Formula & Symmetry & System & Functional & Remark & Result \\
\hline
HfSeTe & - & sheet & PBE & - & density of states within about 0.2 eV of the Fermi level 0.171 states/eV per atom \\
ZrY2Ba & P-6m2, No. 187 & - & PBE & - & density of states within about 0.2 eV of the Fermi level 1.345 states/eV per atom \\
Mn2FeCo & Pmmm & +0.5% biaxial strain in the (001) plane & r2SCAN & - & density of states within about 0.2 eV of the Fermi level 0.476 states/eV per atom; mean Fermi velocity 2.903 10⁵ m/s; spin polarisation near the Fermi level 62.35 %; largest spin moment on one atom 2.864 μB \\
WVCAs & R3m, No. 160 & - & PW91 & - & density of states within about 0.2 eV of the Fermi level 0.599 states/eV per atom; mean Fermi velocity 3.093 10⁵ m/s \\
PtCoRuSi6 & P3m1, No. 156 & in the RuCoNiSi6 lattice & PBE & - & density of states within about 0.2 eV of the Fermi level 0.327 states/eV per atom \\
Pt6GeSi2 & P-62m, No. 189 & (0001)-plane biaxial strain: +1% & PW91 & - & density of states within about 0.2 eV of the Fermi level 0.212 states/eV per atom \\
Fe5Pt3Ni2 & P4/mmm & - & PBEsol & - & density of states within about 0.2 eV of the Fermi level 0.699 states/eV per atom; spin polarisation near the Fermi level -45.29 %; largest spin moment on one atom 2.762 μB \\
PtSi & F-43m & - & PBEsol & - & density of states within about 0.2 eV of the Fermi level 0.403 states/eV per atom; mean Fermi velocity 9.570 10⁵ m/s; energy relative to the Pnma structure 377.3 meV/atom \\
Ta3Nb2P5 & Cm & - & PBEsol & - & density of states within about 0.2 eV of the Fermi level 0.162 states/eV per atom \\
HfS2 & P63/mmc, No. 194 & - & LDA & doubtful & density of states within about 0.2 eV of the Fermi level 0.143 states/eV per atom \\
Li4Mg2PbSn & R-3m & +1.5% uniaxial strain along [0001] & PBEsol & - & density of states within about 0.2 eV of the Fermi level 0.234 states/eV per atom \\
AlTa & P-6m2, No. 187 & - & PBEsol & - & density of states within about 0.2 eV of the Fermi level 0.503 states/eV per atom; mean Fermi velocity 5.781 10⁵ m/s \\
AlTlHfAs2 & P-4m2, No. 115 & - & revPBE & - & density of states within about 0.2 eV of the Fermi level 0.696 states/eV per atom \\
ThAu2 & P6/mmm & at 6 GPa & AM05 & - & density of states within about 0.2 eV of the Fermi level 0.583 states/eV per atom; mean Fermi velocity 5.151 10⁵ m/s \\
FeCrAs2 & P-3m1, No. 164 & biaxially strained by +1.5% in the (0001) plane, cell otherwise fixed & PBE & - & density of states within about 0.2 eV of the Fermi level 0.686 states/eV per atom; mean Fermi velocity 3.253 10⁵ m/s; spin polarisation near the Fermi level 47.08 %; largest spin moment on one atom 2.461 μB; energy relative to the unstrained cell 5.724 meV/atom; mean in-plane stress, positive in tension 4.214 GPa \\
MoCrTaC3 & P3m1, No. 156 & - & r2SCAN & - & density of states within about 0.2 eV of the Fermi level 0.449 states/eV per atom; spin polarisation near the Fermi level 18.03 %; largest spin moment on one atom 2.132 μB \\
Heusler AlNi2Mn & - & - & PBE & - & density of states within about 0.2 eV of the Fermi level 0.671 states/eV per atom; mean Fermi velocity 4.241 10⁵ m/s; spin polarisation near the Fermi level -33.37 %; largest spin moment on one atom 3.182 μB \\
Ni3Pt5 & Cmm2, No. 35 & (100)-plane biaxial strain: -1% & PBE & - & density of states within about 0.2 eV of the Fermi level 1.561 states/eV per atom; spin polarisation near the Fermi level -49.67 %; largest spin moment on one atom 0.862 μB; energy relative to the unstrained cell 3.250 meV/atom; mean in-plane stress, positive in tension -3.632 GPa \\
Al2Hf4CN & P-3m1, No. 164 & - & vdW-DF-C09 & - & density of states within about 0.2 eV of the Fermi level 0.368 states/eV per atom \\
WTaN2 & P3m1, No. 156 & ε_[0001] = +2%, uniaxial & r2SCAN & - & density of states within about 0.2 eV of the Fermi level 0.781 states/eV per atom; mean Fermi velocity 2.552 10⁵ m/s; energy relative to the unstrained cell 5.048 meV/atom; uniaxial stress, positive in tension 6.409 GPa \\
Nb & Im-3m, No. 229 & - & revPBE & - & density of states within about 0.2 eV of the Fermi level 1.541 states/eV per atom; mean Fermi velocity 5.522 10⁵ m/s \\
AlGa3N2P2 & P3m1, No. 156 & - & PBE & - & density of states within about 0.2 eV of the Fermi level 0.087 states/eV per atom \\
MoZrSe3Te & P3m1, No. 156 & biaxially strained by -2.4% in the (0001) plane, cell otherwise fixed & rev-vdW-DF2 & - & density of states within about 0.2 eV of the Fermi level 0.637 states/eV per atom; energy relative to the unstrained cell 10.83 meV/atom; mean in-plane stress, positive in tension -3.094 GPa \\
A15 GaMo3 & - & biaxially strained by +2.25% in the (001) plane, cell otherwise fixed & PW91 & - & density of states within about 0.2 eV of the Fermi level 0.493 states/eV per atom \\